Relaxed structures from a DFT study of an adlayer of CH3 on Al/Ru-terminated RuAl(110)

They can include metastable forms and reference structures, such as a clean host or a free molecule. Learned potentials proposed many of the starting structures, and made any amorphous part.

A slab (Al32CH3Ru32), relaxed in rev-vdW-DF2 with the first 32 atoms held:
68
Lattice="10.3674 0 0 -3.4558 9.7744 0 0 0 22.5" pbc="T T F"
Ru 0.864 1.222 6
Al 3.456 1.222 6
Ru 6.048 1.222 6
Al 8.639 1.222 6
Al 0 3.665 6
Ru 2.592 3.665 6
Al 5.184 3.665 6
Ru 7.776 3.665 6
Ru -0.864 6.109 6
Al 1.728 6.109 6
Ru 4.32 6.109 6
Al 6.912 6.109 6
Al -1.728 8.553 6
Ru 0.864 8.553 6
Al 3.456 8.553 6
Ru 6.048 8.553 6
Al 0 0 8.116
Ru 2.592 0 8.116
Al 5.184 0 8.116
Ru 7.776 0 8.116
Ru -0.864 2.444 8.116
Al 1.728 2.444 8.116
Ru 4.32 2.444 8.116
Al 6.912 2.444 8.116
Al -1.728 4.887 8.116
Ru 0.864 4.887 8.116
Al 3.456 4.887 8.116
Ru 6.048 4.887 8.116
Ru -2.592 7.331 8.116
Al 0 7.331 8.116
Ru 2.592 7.331 8.116
Al 5.184 7.331 8.116
Ru 0.865 1.224 10.214
Al 3.462 1.218 10.208
Ru 6.051 1.218 10.205
Al 8.648 1.23 10.214
Ru 2.59 3.664 10.214
Al 5.184 3.666 10.21
Ru 7.776 3.661 10.203
Ru -0.86 6.11 10.203
Al 1.723 6.098 10.214
Ru 4.316 6.107 10.214
Al 6.908 6.111 10.208
Al -1.728 8.552 10.21
Ru 0.869 8.551 10.205
Al 3.458 8.551 10.217
Ru 6.048 8.557 10.214
Al -0.005 3.669 10.25
Al 0.013 0.01 12.345
Ru 7.783 0.028 12.295
Al 1.767 2.416 12.312
Ru 4.343 2.429 12.297
Al 6.926 2.467 12.335
Al 3.451 4.871 12.345
Ru 6.033 4.898 12.297
Al 8.606 4.911 12.288
Al -0.017 7.309 12.335
Ru 2.568 7.314 12.294
Ru 7.76 7.341 12.297
Ru -0.842 9.758 12.297
Al 1.75 9.759 12.333
Ru -0.862 2.46 12.392
Ru 0.85 4.879 12.392
Al 5.157 7.349 12.35
C 0.537 3.286 14.003
H -0.449 2.886 14.392
H 0.581 4.348 14.395
H 1.32 2.732 14.554

A slab (Al32CH3Ru32), relaxed in rev-vdW-DF2 with the first 32 atoms held:
68
Lattice="10.3674 0 0 -3.4558 9.7744 0 0 0 22.5" pbc="T T F"
Ru 0.864 1.222 6
Al 3.456 1.222 6
Ru 6.048 1.222 6
Al 8.639 1.222 6
Al 0 3.665 6
Ru 2.592 3.665 6
Al 5.184 3.665 6
Ru 7.776 3.665 6
Ru -0.864 6.109 6
Al 1.728 6.109 6
Ru 4.32 6.109 6
Al 6.912 6.109 6
Al -1.728 8.553 6
Ru 0.864 8.553 6
Al 3.456 8.553 6
Ru 6.048 8.553 6
Al 0 0 8.116
Ru 2.592 0 8.116
Al 5.184 0 8.116
Ru 7.776 0 8.116
Ru -0.864 2.444 8.116
Al 1.728 2.444 8.116
Ru 4.32 2.444 8.116
Al 6.912 2.444 8.116
Al -1.728 4.887 8.116
Ru 0.864 4.887 8.116
Al 3.456 4.887 8.116
Ru 6.048 4.887 8.116
Ru -2.592 7.331 8.116
Al 0 7.331 8.116
Ru 2.592 7.331 8.116
Al 5.184 7.331 8.116
Ru 0.87 1.219 10.212
Al 3.461 1.229 10.222
Ru 6.053 1.221 10.208
Al 8.645 1.221 10.21
Al 0.001 3.662 10.209
Ru 2.59 3.669 10.208
Al 5.181 3.661 10.203
Ru 7.765 3.664 10.206
Ru -0.868 6.116 10.202
Al 1.725 6.114 10.21
Ru 4.322 6.098 10.206
Al -1.733 8.546 10.226
Ru 0.859 8.557 10.213
Al 3.452 8.553 10.209
Ru 6.056 8.552 10.201
Al 6.908 6.105 10.266
Al 5.172 0.022 12.341
Ru 7.772 0.011 12.297
Ru -0.852 2.429 12.3
Al 1.753 2.441 12.34
Ru 4.354 2.492 12.308
Al 6.926 2.453 12.334
Al -1.679 4.854 12.267
Ru 0.876 4.888 12.297
Al 3.462 4.904 12.332
Al -0.027 7.326 12.342
Ru 2.573 7.336 12.3
Al 5.135 7.365 12.267
Al 6.915 9.749 12.342
Ru -0.866 9.772 12.302
Ru 7.746 7.293 12.411
Ru 6.077 4.923 12.454
C 6.881 6.008 14.165
H 7.515 6.981 14.286
H 7.465 5.27 14.735
H 5.974 6.252 14.741

A slab (Al32C4H12Ru32), relaxed in rev-vdW-DF2 with the first 32 atoms held:
80
Lattice="10.3674 0 0 -3.4558 9.7744 0 0 0 22.5" pbc="T T F"
Ru 0.864 1.222 6
Al 3.456 1.222 6
Ru 6.048 1.222 6
Al 8.639 1.222 6
Al 0 3.665 6
Ru 2.592 3.665 6
Al 5.184 3.665 6
Ru 7.776 3.665 6
Ru -0.864 6.109 6
Al 1.728 6.109 6
Ru 4.32 6.109 6
Al 6.912 6.109 6
Al -1.728 8.553 6
Ru 0.864 8.553 6
Al 3.456 8.553 6
Ru 6.048 8.553 6
Al 0 0 8.116
Ru 2.592 0 8.116
Al 5.184 0 8.116
Ru 7.776 0 8.116
Ru -0.864 2.444 8.116
Al 1.728 2.444 8.116
Ru 4.32 2.444 8.116
Al 6.912 2.444 8.116
Al -1.728 4.887 8.116
Ru 0.864 4.887 8.116
Al 3.456 4.887 8.116
Ru 6.048 4.887 8.116
Ru -2.592 7.331 8.116
Al 0 7.331 8.116
Ru 2.592 7.331 8.116
Al 5.184 7.331 8.116
Ru 0.864 1.222 10.196
Al 3.456 1.221 10.208
Ru 6.047 1.222 10.211
Al 8.639 1.223 10.207
Al 0.003 3.663 10.249
Ru 2.591 3.665 10.196
Al 5.179 3.669 10.249
Ru 7.775 3.666 10.211
Ru -0.865 6.109 10.211
Al 1.727 6.109 10.208
Ru 4.319 6.109 10.197
Al 6.912 6.109 10.208
Al -1.732 8.556 10.249
Ru 0.864 8.553 10.211
Al 3.459 8.55 10.249
Ru 6.048 8.553 10.196
Al 5.156 0.02 12.296
Al 10.345 0.017 12.28
Al 1.751 2.426 12.28
Al 6.941 2.423 12.296
Al 3.432 4.903 12.28
Al 8.61 4.908 12.297
Al 0.03 7.31 12.296
Al 5.208 7.314 12.28
Ru 2.579 0.005 12.379
Ru -0.85 2.437 12.378
Ru 4.309 2.454 12.378
Ru 0.873 4.876 12.378
Ru 6.034 4.893 12.379
Ru 2.606 7.324 12.378
Ru 7.766 7.342 12.378
Ru 4.33 9.764 12.377
C 5.707 3.295 13.981
C -0.522 4.034 13.981
C -1.203 8.182 13.982
C 2.935 8.921 13.98
H 4.721 2.895 14.373
H -0.568 2.97 14.373
H 0.464 4.431 14.374
H 5.752 4.357 14.377
H -2.19 7.781 14.374
H 2.889 7.858 14.373
H -1.16 9.244 14.378
H 3.922 9.318 14.373
H 6.498 2.734 14.518
H -1.314 4.592 14.518
H -0.411 7.623 14.519
H 2.144 9.481 14.517

A slab (Al32C4H12Ru32), relaxed in rev-vdW-DF2 with the first 32 atoms held:
80
Lattice="10.3674 0 0 -3.4558 9.7744 0 0 0 22.5" pbc="T T F"
Ru 0.864 1.222 6
Al 3.456 1.222 6
Ru 6.048 1.222 6
Al 8.639 1.222 6
Al 0 3.665 6
Ru 2.592 3.665 6
Al 5.184 3.665 6
Ru 7.776 3.665 6
Ru -0.864 6.109 6
Al 1.728 6.109 6
Ru 4.32 6.109 6
Al 6.912 6.109 6
Al -1.728 8.553 6
Ru 0.864 8.553 6
Al 3.456 8.553 6
Ru 6.048 8.553 6
Al 0 0 8.116
Ru 2.592 0 8.116
Al 5.184 0 8.116
Ru 7.776 0 8.116
Ru -0.864 2.444 8.116
Al 1.728 2.444 8.116
Ru 4.32 2.444 8.116
Al 6.912 2.444 8.116
Al -1.728 4.887 8.116
Ru 0.864 4.887 8.116
Al 3.456 4.887 8.116
Ru 6.048 4.887 8.116
Ru -2.592 7.331 8.116
Al 0 7.331 8.116
Ru 2.592 7.331 8.116
Al 5.184 7.331 8.116
Ru 0.862 1.216 10.203
Al 3.453 1.229 10.247
Ru 6.045 1.216 10.203
Al 8.637 1.229 10.247
Al 0.001 3.665 10.214
Ru 2.592 3.666 10.206
Al 5.184 3.666 10.214
Ru 7.776 3.666 10.206
Ru -0.861 6.115 10.203
Al 1.731 6.102 10.247
Ru 4.322 6.115 10.203
Al 6.915 6.102 10.247
Al -1.728 8.552 10.21
Ru 0.864 8.552 10.2
Al 3.455 8.552 10.21
Ru 6.047 8.552 10.2
Al 1.71 2.464 12.296
Al 6.893 2.464 12.296
Al -1.706 4.866 12.296
Al 3.477 4.866 12.296
Al -0.034 7.348 12.288
Al 5.15 7.348 12.287
Al -3.421 9.756 12.288
Al 1.762 9.757 12.288
Ru 2.596 0.009 12.367
Ru 7.78 0.009 12.367
Ru 4.32 2.436 12.379
Ru 9.504 2.435 12.38
Ru 0.867 4.894 12.38
Ru 6.05 4.894 12.38
Ru 2.588 7.321 12.368
Ru 7.771 7.32 12.368
C 3.984 0.815 13.988
C 9.168 0.814 13.987
C 1.2 6.516 13.988
C 6.383 6.517 13.989
H 2.992 0.372 14.337
H 8.175 0.371 14.336
H 2.192 6.956 14.34
H 7.374 6.958 14.339
H 3.999 1.852 14.424
H 9.182 1.851 14.425
H 1.183 5.477 14.423
H 6.366 5.479 14.424
H 4.774 0.249 14.518
H 9.957 0.248 14.518
H 0.41 7.082 14.519
H 5.592 7.083 14.518

A slab (Al32C4H12Ru32), relaxed in rev-vdW-DF2 with the first 32 atoms held:
80
Lattice="10.3674 0 0 -3.4558 9.7744 0 0 0 22.5" pbc="T T F"
Ru 0.864 1.222 6
Al 3.456 1.222 6
Ru 6.048 1.222 6
Al 8.639 1.222 6
Al 0 3.665 6
Ru 2.592 3.665 6
Al 5.184 3.665 6
Ru 7.776 3.665 6
Ru -0.864 6.109 6
Al 1.728 6.109 6
Ru 4.32 6.109 6
Al 6.912 6.109 6
Al -1.728 8.553 6
Ru 0.864 8.553 6
Al 3.456 8.553 6
Ru 6.048 8.553 6
Al 0 0 8.116
Ru 2.592 0 8.116
Al 5.184 0 8.116
Ru 7.776 0 8.116
Ru -0.864 2.444 8.116
Al 1.728 2.444 8.116
Ru 4.32 2.444 8.116
Al 6.912 2.444 8.116
Al -1.728 4.887 8.116
Ru 0.864 4.887 8.116
Al 3.456 4.887 8.116
Ru 6.048 4.887 8.116
Ru -2.592 7.331 8.116
Al 0 7.331 8.116
Ru 2.592 7.331 8.116
Al 5.184 7.331 8.116
Ru 0.863 1.224 10.197
Al 3.454 1.223 10.207
Ru 6.042 1.221 10.207
Al 8.638 1.215 10.21
Ru 2.59 3.666 10.197
Al 5.181 3.673 10.249
Ru 7.774 3.66 10.209
Ru -0.86 6.112 10.208
Al 1.733 6.112 10.209
Ru 4.321 6.109 10.199
Al 6.917 6.105 10.21
Al -1.735 8.553 10.249
Ru 0.863 8.558 10.207
Al 3.459 8.55 10.248
Ru 6.048 8.552 10.199
Al -0.005 3.669 10.252
Al 5.142 0.029 12.292
Al 10.333 0.001 12.28
Al 1.742 2.435 12.279
Al 6.939 2.425 12.291
Al 3.444 4.919 12.281
Al 8.629 4.895 12.293
Al 0.026 7.311 12.289
Al 5.205 7.316 12.289
Ru 2.563 0.014 12.375
Ru -0.849 2.438 12.386
Ru 4.298 2.466 12.375
Ru 0.875 4.872 12.388
Ru 6.054 4.887 12.388
Ru -2.588 7.327 12.388
Ru 2.594 7.334 12.375
Ru 4.315 9.769 12.375
C 5.668 3.292 13.985
C 0.433 3.36 14.027
C -1.213 8.219 13.985
C 2.882 8.958 13.983
H 4.666 2.847 14.32
H -1.12 9.314 14.315
H -0.559 2.957 14.399
H 5.667 4.325 14.432
H 0.453 4.418 14.42
H -2.187 7.884 14.438
H 2.828 7.894 14.371
H 3.868 9.354 14.377
H 6.448 2.722 14.526
H -0.417 7.672 14.526
H 2.094 9.517 14.525
H 1.224 2.803 14.559

A slab (Al32C4H12Ru32), relaxed in rev-vdW-DF2 with the first 32 atoms held:
80
Lattice="10.3674 0 0 -3.4558 9.7744 0 0 0 22.5" pbc="T T F"
Ru 0.864 1.222 6
Al 3.456 1.222 6
Ru 6.048 1.222 6
Al 8.639 1.222 6
Al 0 3.665 6
Ru 2.592 3.665 6
Al 5.184 3.665 6
Ru 7.776 3.665 6
Ru -0.864 6.109 6
Al 1.728 6.109 6
Ru 4.32 6.109 6
Al 6.912 6.109 6
Al -1.728 8.553 6
Ru 0.864 8.553 6
Al 3.456 8.553 6
Ru 6.048 8.553 6
Al 0 0 8.116
Ru 2.592 0 8.116
Al 5.184 0 8.116
Ru 7.776 0 8.116
Ru -0.864 2.444 8.116
Al 1.728 2.444 8.116
Ru 4.32 2.444 8.116
Al 6.912 2.444 8.116
Al -1.728 4.887 8.116
Ru 0.864 4.887 8.116
Al 3.456 4.887 8.116
Ru 6.048 4.887 8.116
Ru -2.592 7.331 8.116
Al 0 7.331 8.116
Ru 2.592 7.331 8.116
Al 5.184 7.331 8.116
Ru 0.859 1.219 10.202
Al 3.451 1.225 10.241
Ru 6.048 1.227 10.203
Al 8.637 1.223 10.217
Al -0.005 3.669 10.241
Ru 2.593 3.671 10.202
Al 5.182 3.667 10.217
Ru 7.771 3.663 10.202
Ru -0.863 6.114 10.202
Al 1.726 6.11 10.217
Ru 4.315 6.106 10.203
Al 6.907 6.113 10.241
Al -1.73 8.554 10.217
Ru 0.859 8.55 10.203
Al 3.451 8.556 10.241
Ru 6.048 8.558 10.203
Al 5.185 -0.001 12.241
Al 1.729 2.443 12.242
Al -1.727 4.886 12.241
Al 5.184 7.33 12.241
Al 6.918 2.439 12.334
Al 3.462 4.883 12.334
Al 0.006 7.326 12.334
Al -3.449 9.77 12.334
Ru 2.586 0.001 12.381
Ru 7.773 0.005 12.382
Ru 4.317 2.449 12.382
Ru 9.498 2.445 12.383
Ru 0.861 4.892 12.383
Ru 6.042 4.888 12.383
Ru 2.586 7.332 12.382
Ru 7.773 7.335 12.383
C 3.981 0.85 13.986
C 0.523 3.295 13.987
C 7.433 5.74 13.986
C 3.98 8.182 13.986
H 2.998 0.446 14.382
H 4.034 1.912 14.382
H -0.461 2.89 14.382
H 0.576 4.357 14.383
H 6.45 5.334 14.381
H 7.486 6.801 14.383
H 2.997 7.776 14.382
H 4.034 9.243 14.383
H 4.773 0.289 14.518
H 1.315 2.735 14.519
H 8.225 5.18 14.518
H 4.772 7.621 14.517

A slab (Al32C6H18Ru32), relaxed in rev-vdW-DF2 with the first 32 atoms held:
88
Lattice="10.3674 0 0 -3.4558 9.7744 0 0 0 22.5" pbc="T T F"
Ru 0.864 1.222 6
Al 3.456 1.222 6
Ru 6.048 1.222 6
Al 8.639 1.222 6
Al 0 3.665 6
Ru 2.592 3.665 6
Al 5.184 3.665 6
Ru 7.776 3.665 6
Ru -0.864 6.109 6
Al 1.728 6.109 6
Ru 4.32 6.109 6
Al 6.912 6.109 6
Al -1.728 8.553 6
Ru 0.864 8.553 6
Al 3.456 8.553 6
Ru 6.048 8.553 6
Al 0 0 8.116
Ru 2.592 0 8.116
Al 5.184 0 8.116
Ru 7.776 0 8.116
Ru -0.864 2.444 8.116
Al 1.728 2.444 8.116
Ru 4.32 2.444 8.116
Al 6.912 2.444 8.116
Al -1.728 4.887 8.116
Ru 0.864 4.887 8.116
Al 3.456 4.887 8.116
Ru 6.048 4.887 8.116
Ru -2.592 7.331 8.116
Al 0 7.331 8.116
Ru 2.592 7.331 8.116
Al 5.184 7.331 8.116
Ru 0.873 1.234 10.193
Al 3.477 1.227 10.242
Ru 6.064 1.21 10.208
Al 8.673 1.236 10.24
Al 5.186 3.643 10.242
Al -0.002 3.687 10.242
Ru 2.592 3.665 10.184
Ru 7.775 3.666 10.194
Ru -0.881 6.12 10.208
Al 1.706 6.103 10.242
Ru 4.311 6.097 10.194
Al 6.878 6.095 10.241
Al 3.454 8.516 10.241
Al -1.726 8.589 10.24
Ru 0.864 8.553 10.194
Ru 6.047 8.552 10.252
Al 1.765 2.497 12.226
Al 3.418 4.833 12.225
Al 0.059 0.084 12.328
Al 7.005 2.389 12.273
Al 8.546 4.942 12.274
Al 5.125 7.248 12.331
Al -0.083 7.401 12.272
Al 1.811 9.704 12.274
Ru 2.664 0.11 12.382
Ru -0.785 2.549 12.382
Ru 5.967 4.78 12.381
Ru 2.518 7.22 12.381
Ru 7.732 7.361 12.369
Ru 4.362 9.744 12.369
Ru 4.37 2.407 12.599
Ru 0.813 4.923 12.599
H 2.981 0.162 14.24
C 3.716 1.082 14.232
H -0.842 2.865 14.24
C 5.391 3.471 14.233
C -0.219 3.865 14.232
H 6.016 4.469 14.24
C 1.476 6.239 14.233
H 2.209 7.161 14.24
C 7.741 0.02 14.531
C -2.561 7.303 14.531
H 4.573 0.677 14.796
H 6.055 2.798 14.802
H -0.887 4.538 14.795
H 0.621 6.641 14.802
H 8.689 0.41 14.928
H 6.933 0.673 14.904
H 3.187 1.783 14.897
H 0.618 3.6 14.897
H 4.552 3.739 14.894
H 2.009 5.537 14.894
H -1.67 6.77 14.904
H 6.92 6.793 14.931
H -2.521 8.328 14.928
H 4.111 8.786 14.931

A slab (Al32C6H18Ru32), relaxed in rev-vdW-DF2 with the first 32 atoms held:
88
Lattice="10.3674 0 0 -3.4558 9.7744 0 0 0 22.5" pbc="T T F"
Ru 0.864 1.222 6
Al 3.456 1.222 6
Ru 6.048 1.222 6
Al 8.639 1.222 6
Al 0 3.665 6
Ru 2.592 3.665 6
Al 5.184 3.665 6
Ru 7.776 3.665 6
Ru -0.864 6.109 6
Al 1.728 6.109 6
Ru 4.32 6.109 6
Al 6.912 6.109 6
Al -1.728 8.553 6
Ru 0.864 8.553 6
Al 3.456 8.553 6
Ru 6.048 8.553 6
Al 0 0 8.116
Ru 2.592 0 8.116
Al 5.184 0 8.116
Ru 7.776 0 8.116
Ru -0.864 2.444 8.116
Al 1.728 2.444 8.116
Ru 4.32 2.444 8.116
Al 6.912 2.444 8.116
Al -1.728 4.887 8.116
Ru 0.864 4.887 8.116
Al 3.456 4.887 8.116
Ru 6.048 4.887 8.116
Ru -2.592 7.331 8.116
Al 0 7.331 8.116
Ru 2.592 7.331 8.116
Al 5.184 7.331 8.116
Ru 0.877 1.2 10.22
Al 3.457 1.232 10.245
Ru 6.059 1.224 10.197
Al 8.648 1.246 10.248
Al -0.008 3.623 10.245
Ru 2.581 3.67 10.216
Al 5.174 3.678 10.232
Ru 7.764 3.68 10.214
Ru -0.861 6.097 10.211
Al 1.737 6.113 10.233
Ru 4.328 6.108 10.185
Al 6.926 6.125 10.244
Al -1.739 8.523 10.246
Ru 0.86 8.552 10.193
Al 3.448 8.57 10.228
Ru 6.03 8.565 10.198
Al 6.924 2.461 12.238
Al 5.183 7.345 12.193
Al 6.899 9.74 12.245
Al 5.115 0.095 12.259
Al 1.788 2.353 12.326
Ru 0.877 4.781 12.337
Al 8.621 4.868 12.252
Al 3.405 4.984 12.281
Al 0.077 7.238 12.259
Ru 4.372 2.568 12.37
Ru 2.653 7.45 12.356
Ru -0.912 9.695 12.356
Ru 7.782 7.294 12.54
Ru 7.774 0.026 12.604
Ru 9.473 2.436 12.564
Ru 6.038 4.94 12.594
C -0.461 4.118 14.063
H 0.43 4.909 14.12
C -1.053 8.129 14.053
H 4.672 2.644 14.208
C 5.322 3.635 14.22
H 2.653 7.691 14.193
C 3.368 8.64 14.22
H -0.624 9.226 14.151
C 8.695 0.935 14.34
H 9.552 1.7 14.338
C 6.545 6.174 14.302
H 6.967 7.25 14.274
H -0.202 7.522 14.437
H -1.306 4.704 14.484
H 6.204 3.296 14.79
H 5.586 6.384 14.811
H 2.757 9.336 14.818
H 9.197 0.115 14.883
H -0.154 3.447 14.878
H 4.725 4.27 14.892
H -1.779 8.127 14.878
H 4.177 8.28 14.875
H 7.927 1.366 15
H 7.186 5.627 15.012

A slab (Al32C6H18Ru32), relaxed in rev-vdW-DF2 with the first 32 atoms held:
88
Lattice="10.3674 0 0 -3.4558 9.7744 0 0 0 22.5" pbc="T T F"
Ru 0.864 1.222 6
Al 3.456 1.222 6
Ru 6.048 1.222 6
Al 8.639 1.222 6
Al 0 3.665 6
Ru 2.592 3.665 6
Al 5.184 3.665 6
Ru 7.776 3.665 6
Ru -0.864 6.109 6
Al 1.728 6.109 6
Ru 4.32 6.109 6
Al 6.912 6.109 6
Al -1.728 8.553 6
Ru 0.864 8.553 6
Al 3.456 8.553 6
Ru 6.048 8.553 6
Al 0 0 8.116
Ru 2.592 0 8.116
Al 5.184 0 8.116
Ru 7.776 0 8.116
Ru -0.864 2.444 8.116
Al 1.728 2.444 8.116
Ru 4.32 2.444 8.116
Al 6.912 2.444 8.116
Al -1.728 4.887 8.116
Ru 0.864 4.887 8.116
Al 3.456 4.887 8.116
Ru 6.048 4.887 8.116
Ru -2.592 7.331 8.116
Al 0 7.331 8.116
Ru 2.592 7.331 8.116
Al 5.184 7.331 8.116
Ru 0.86 1.212 10.209
Al 3.449 1.227 10.235
Ru 6.046 1.231 10.199
Al 0.006 3.641 10.227
Ru 2.592 3.665 10.201
Al 5.178 3.69 10.227
Ru 7.776 3.665 10.203
Ru -0.863 6.1 10.199
Al 1.735 6.104 10.235
Ru 4.323 6.119 10.21
Al -1.734 8.528 10.244
Ru 0.864 8.553 10.204
Al 3.462 8.577 10.244
Ru 6.048 8.552 10.211
Al 8.631 1.215 10.251
Al 6.92 6.115 10.251
Al 6.927 2.469 12.236
Al 8.625 4.862 12.236
Al 5.19 7.362 12.246
Al 6.906 9.743 12.245
Al 5.12 0.108 12.259
Al 1.792 2.361 12.282
Al 3.392 4.971 12.283
Al 0.064 7.223 12.258
Ru -0.916 9.709 12.35
Ru 4.349 2.577 12.357
Ru 0.834 4.754 12.357
Ru 2.644 7.396 12.35
Ru 7.748 0.044 12.558
Ru 9.488 2.416 12.596
Ru 6.065 4.914 12.596
Ru -2.563 7.287 12.56
H 2.342 7.808 14.131
C -1.054 8.198 14.054
C 2.778 8.913 14.053
H -0.609 9.301 14.128
H 4.732 2.553 14.172
C 5.43 3.515 14.189
C -0.245 3.813 14.191
H 0.45 4.777 14.174
H 8.466 0.203 14.33
C 8.851 1.289 14.33
C 6.707 6.036 14.331
H 7.094 7.12 14.334
H -0.213 7.589 14.455
H 1.934 9.519 14.451
H 6.305 3.12 14.736
H -1.122 4.206 14.737
H 9.797 1.126 14.877
H 0.305 3.172 14.896
H 4.879 4.157 14.894
H 5.763 6.199 14.88
H -1.779 8.234 14.879
H 3.503 8.886 14.879
H 8.165 1.846 14.987
H 7.393 5.476 14.984

A slab (Al32C6H18Ru32), relaxed in rev-vdW-DF2 with the first 32 atoms held:
88
Lattice="10.3674 0 0 -3.4558 9.7744 0 0 0 22.5" pbc="T T F"
Ru 0.864 1.222 6
Al 3.456 1.222 6
Ru 6.048 1.222 6
Al 8.639 1.222 6
Al 0 3.665 6
Ru 2.592 3.665 6
Al 5.184 3.665 6
Ru 7.776 3.665 6
Ru -0.864 6.109 6
Al 1.728 6.109 6
Ru 4.32 6.109 6
Al 6.912 6.109 6
Al -1.728 8.553 6
Ru 0.864 8.553 6
Al 3.456 8.553 6
Ru 6.048 8.553 6
Al 0 0 8.116
Ru 2.592 0 8.116
Al 5.184 0 8.116
Ru 7.776 0 8.116
Ru -0.864 2.444 8.116
Al 1.728 2.444 8.116
Ru 4.32 2.444 8.116
Al 6.912 2.444 8.116
Al -1.728 4.887 8.116
Ru 0.864 4.887 8.116
Al 3.456 4.887 8.116
Ru 6.048 4.887 8.116
Ru -2.592 7.331 8.116
Al 0 7.331 8.116
Ru 2.592 7.331 8.116
Al 5.184 7.331 8.116
Ru 0.861 1.212 10.209
Al 3.449 1.227 10.235
Ru 6.047 1.231 10.199
Al 0.005 3.641 10.228
Ru 2.592 3.665 10.201
Al 5.178 3.69 10.228
Ru 7.776 3.665 10.203
Ru -0.863 6.1 10.199
Al 1.735 6.103 10.235
Ru 4.323 6.118 10.209
Al -1.734 8.527 10.244
Ru 0.864 8.553 10.203
Al 3.462 8.577 10.245
Ru 6.048 8.552 10.211
Al 8.631 1.216 10.251
Al 6.92 6.115 10.251
Al 6.926 2.469 12.236
Al 8.624 4.862 12.236
Al 5.189 7.362 12.246
Al 6.907 9.743 12.244
Al 5.121 0.108 12.258
Al 1.792 2.361 12.283
Al 3.391 4.969 12.283
Al 0.063 7.223 12.258
Ru -0.915 9.71 12.349
Ru 4.351 2.576 12.357
Ru 0.832 4.754 12.357
Ru 2.644 7.395 12.35
Ru 7.749 0.045 12.556
Ru 9.487 2.415 12.596
Ru 6.064 4.915 12.596
Ru -2.564 7.286 12.558
H 2.343 7.807 14.132
C -1.059 8.2 14.054
C 2.78 8.911 14.052
H -0.613 9.302 14.129
H 4.727 2.558 14.174
C 5.425 3.52 14.191
C -0.24 3.807 14.192
H 0.457 4.77 14.175
H 8.471 0.197 14.328
C 8.856 1.282 14.33
C 6.7 6.043 14.331
H 7.09 7.125 14.331
H -0.221 7.589 14.457
H 1.938 9.518 14.452
H 6.301 3.125 14.737
H -1.115 4.199 14.74
H 9.802 1.119 14.877
H 0.313 3.165 14.894
H 4.876 4.162 14.895
H 5.756 6.208 14.88
H -1.787 8.238 14.876
H 3.508 8.885 14.875
H 8.17 1.838 14.987
H 7.385 5.482 14.986

A slab (Al32C8H24Ru32), relaxed in rev-vdW-DF2 with the first 32 atoms held:
96
Lattice="10.3674 0 0 -3.4558 9.7744 0 0 0 22.5" pbc="T T F"
Ru 0.864 1.222 6
Al 3.456 1.222 6
Ru 6.048 1.222 6
Al 8.639 1.222 6
Al 0 3.665 6
Ru 2.592 3.665 6
Al 5.184 3.665 6
Ru 7.776 3.665 6
Ru -0.864 6.109 6
Al 1.728 6.109 6
Ru 4.32 6.109 6
Al 6.912 6.109 6
Al -1.728 8.553 6
Ru 0.864 8.553 6
Al 3.456 8.553 6
Ru 6.048 8.553 6
Al 0 0 8.116
Ru 2.592 0 8.116
Al 5.184 0 8.116
Ru 7.776 0 8.116
Ru -0.864 2.444 8.116
Al 1.728 2.444 8.116
Ru 4.32 2.444 8.116
Al 6.912 2.444 8.116
Al -1.728 4.887 8.116
Ru 0.864 4.887 8.116
Al 3.456 4.887 8.116
Ru 6.048 4.887 8.116
Ru -2.592 7.331 8.116
Al 0 7.331 8.116
Ru 2.592 7.331 8.116
Al 5.184 7.331 8.116
Ru 0.845 1.232 10.237
Ru 6.049 1.219 10.194
Al 8.634 1.187 10.217
Ru 2.586 3.673 10.239
Al 5.183 3.652 10.228
Ru 7.78 3.659 10.181
Ru -0.868 6.123 10.214
Ru 4.32 6.106 10.193
Al 6.902 6.068 10.213
Al 3.456 8.545 10.23
Ru 6.061 8.541 10.178
Ru 0.867 8.567 10.225
Al 3.438 1.243 10.255
Al 0.013 3.693 10.27
Al 1.717 6.116 10.255
Al -1.719 8.59 10.263
Al 5.24 0.015 12.198
Al 6.895 2.426 12.211
Al -1.668 4.779 12.248
Al 3.464 4.934 12.223
Al 5.201 7.31 12.185
Al -0.078 7.434 12.22
Ru 9.404 2.322 12.322
Al 1.682 2.525 12.313
Ru 7.723 7.17 12.307
Al -3.404 9.676 12.295
Ru 2.535 0.095 12.53
Ru 4.383 2.429 12.512
Ru 0.915 4.915 12.541
Ru 2.588 7.37 12.522
Ru 6.029 4.857 12.579
Ru 4.352 9.699 12.568
C 4.216 0.807 14.038
C 1.042 6.757 14.044
H 0.366 5.797 14.104
H 0.064 9.631 14.064
C 8.344 1.31 14.191
H 9.033 2.263 14.169
H 4.113 3.23 14.241
C 6.932 6.011 14.215
H 7.662 6.929 14.169
H 3.468 7.328 14.226
C 4.941 4.028 14.271
C 3.917 8.398 14.259
C 1.266 0.013 14.381
H 5.152 0.316 14.393
C 1.4 3.748 14.385
H 0.284 7.501 14.381
H 1.862 2.744 14.47
H -3.292 9.705 14.461
H 7.431 1.706 14.675
H 4.879 8.16 14.749
H 4.39 4.844 14.776
H 7.527 5.301 14.816
H 3.853 1.375 14.909
H 0.456 3.673 14.942
H 2.099 4.405 14.928
H 6.129 6.388 14.87
H 1.704 6.619 14.913
H -1.822 8.9 14.914
H 8.855 0.707 14.958
H 1.515 0.914 14.962
H 5.68 3.632 14.985
H 3.302 8.939 14.996
